Computed values

[MACE-MPA-0 (machine-learned potential)] As2Cu2GeS2Si (R3m), 2 + 2 superlattice: volume = 20.0 Å³/atom
[PBEsol] Cu2As2SeS (P21/c), 2 + 2 superlattice: volume = 20.0 Å³/atom
[PBEsol] Ag3Pt2Ti3 (R-3m), 1 + 1 superlattice: volume = 15.8 Å³/atom
[r²SCAN+rVV10] S2Zr (R-3m): volume = 23.1 Å³/atom